First-principles data

Task: estimate the SG4 result for orthorhombic CdMg2Se3 [Immm, #71].
Answer: volume 20.9 Å³/atom

Q: What does SG4 give for orthorhombic ordered MoSb0.5P0.5 [Pmn21, #31]?
A: The volume is 16.5 Å³/atom.

Task: estimate the HSE06+BSE result for orthorhombic CaPb2F6 [Immm, #71] (same cell size and shape as SrPb2F6).
Answer: binding energy of the lowest direct exciton 0.938 eV, energy of the lowest bright exciton 5.139 eV and refractive index at 589 nm with excitons 1.873

Q: What does r2SCAN meta-GGA give for hexagonal Mg2ZnO3 [P-6m2, #187] ((0001) in-plane biaxial strain of +1%)?
A: The volume is 11.2 Å³/atom.

Q: What does r2SCAN meta-GGA give for orthorhombic ordered Sr3Si0.5Ge0.5O [Imm2, #44]?
A: The longest distance from Ge to its first shell of neighbours is 3.982 Å.

Task: estimate the r2SCAN meta-GGA result for scheelite-type LuVO4 [I41/a, #88].
Answer: static permittivity 15.9

Q: What does PBEsol0 give for Ba4ZnCdAs4 [Cm]?
A: The computed smallest direct gap is 1.560 eV.

Q: What does GGA-PBEsol give for tetragonal HfPt2Si2 [I4/mmm, #139]?
A: The lowest optical phonon at the zone centre (negative if imaginary) is -70.15 cm⁻¹.

Task: estimate the HSE06 hybrid DFT result for cubic MnNi3S4 [P-43m, #215] ((110) in-plane biaxial strain of -1.5%).
Answer: density of states within about 0.2 eV of the Fermi level 0.329 states/eV per atom, energy relative to the unstrained cell 2.918 meV/atom and mean in-plane stress, positive in tension -1.915 GPa

Q: What does GAM give for cubic TlPN2 [Fd-3m, #227]?
A: The shear modulus (Hill average) is 111.7 GPa, the Young's modulus (Hill average) is 277.3 GPa, the elastic constant C11 is 272.0 GPa, the elastic constant C12 is 131.5 GPa and the elastic constant C44 is 152.5 GPa.

Q: What does r²SCAN+rVV10 give for hexagonal Ba2NiZnAs2 [P-6m2, #187]?
A: The volume is 25.0 Å³/atom.

Task: estimate the r²SCAN+D3(BJ) result for tetragonal VWO5 [P4/n, #85].
Answer: energy of formation -2.41 eV/atom

Task: estimate the HSE06 hybrid DFT result for herzenbergite (SnS) (-1.5% uniaxial deformation along [010]).
Answer: computed band gap 1.25 eV
In the lab, unstrained SnS (Pnma) shows a band gap of 1.07 eV.

Q: What does r2SCAN meta-GGA give for tetragonal Mg2Y6Ga3Si [I4mm, #107] ((001) in-plane biaxial strain of -1.6%)?
A: The lattice constant a is 5.056 Å, the lattice constant c is 22.26 Å, the density is 4.781 g/cm³, the mean distance to the nearest neighbour is 3.085 Å, the shortest distance from Y to its first shell of neighbours is 3.032 Å and the longest distance from Y to its first shell of neighbours is 3.575 Å.

Task: estimate the HSE06 hybrid DFT result for tetragonal BeS [P42/mnm, #136] (uniaxial ε_[001] = +1%, ε⊥ = 0).
Answer: computed smallest direct gap 5.016 eV

Q: What does SevenNet-0 (machine-learned potential) give for orthorhombic NbTaV [Imma, #74]?
A: The bulk modulus is 172 GPa.

Q: What does r2SCAN meta-GGA give for monoclinic PtAg3 [C2/m, #12] (remark: without LO-TO splitting)?
A: The top optical phonon is 180 cm-1.

Q: What does HSE06 hybrid DFT give for CsK2BiF6 [R3] (at 1.5 GPa)?
A: The computed smallest direct gap is 6.253 eV.

Task: estimate the r2SCAN meta-GGA result for hexagonal Ti2AgPdGa2 [P-6m2, #187].
Answer: phonon-limited resistivity at 300 K 39.5 μΩ cm

Q: What does PET-OMat-S (machine-learned potential) give for trigonal Fe3Al2Si [P-3m1, #164]?
A: The lowest optical phonon at the zone centre (negative if imaginary) is 189.3 cm⁻¹.

Task: estimate the r2SCAN meta-GGA result for tetragonal Fe7Ga [I4/mmm, #139] ((110) in-plane biaxial strain of +3%).
Answer: lattice constant a 4.051 Å, lattice constant c 11.86 Å, density 7.879 g/cm³, mean distance to the nearest neighbour 2.500 Å, shortest distance from Fe to its first shell of neighbours 2.489 Å and longest distance from Fe to its first shell of neighbours 3.036 Å

Q: What does r2SCAN meta-GGA give for RbAu2PS4 [I222]?
A: The lowest optical phonon at the zone centre (negative if imaginary) is 21.65 cm⁻¹.

Task: estimate the r²SCAN+SOC result for ε-Hf3N2.
Answer: density of states within about 0.2 eV of the Fermi level 0.253 states/eV per atom

Task: estimate the r2SCAN meta-GGA result for Ca4N2Se [Cmcm].
Answer: lowest optical phonon at the zone centre (negative if imaginary) 77.55 cm⁻¹, mean lattice thermal conductivity at 300 K 2.801 W/(m K) and mean lattice thermal conductivity at 300 K with a single isotope of each element 2.827 W/(m K)

Q: What does LDA (VWN) give for orthorhombic SrZn2Al2 [Fmmm, #69]?
A: The density of states within about 0.4 eV of the Fermi level is 0.395 states/eV per atom.

Task: estimate the PET-OMAD-S (machine-learned potential) result for orthorhombic MgGaAl [Imma, #74].
Answer: bulk modulus 58 GPa

Q: What does GGA-PBEsol give for orthorhombic Hg3Se2Te [Imm2, #44]?
A: The lowest optical phonon at the zone centre (negative if imaginary) is 20.53 cm⁻¹.

Task: estimate the PET-OMAD-S (machine-learned potential) result for orthorhombic BaPtInSn2 [Imm2, #44] ((001) plane strained biaxially by +1.6%, remaining dimensions unchanged) (remark: without LO-TO splitting).
Answer: top optical phonon 165 cm-1

Task: estimate the r2SCAN meta-GGA result for Hf3WC4 [Pm-3m].
Answer: Poisson's ratio (Hill average) 0.212, longitudinal speed of sound in a polycrystal 6.411 km/s, transverse speed of sound in a polycrystal 3.877 km/s and elastic Debye temperature 560.6 K

Task: estimate the GGA-PBEsol result for rhombohedral Hg3S2Se [R3m, #160] (remark: without LO-TO splitting).
Answer: top optical phonon 275 cm-1

Q: What does r2SCAN meta-GGA give for monoclinic ordered Zr0.25Ti0.75AuAl [C2/m, #12]?
A: The computed band gap is 0.00 eV.

Task: estimate the r2SCAN meta-GGA result for monoclinic TaTiMo2Si4 [Pm, #6].
Answer: volume 14.5 Å³/atom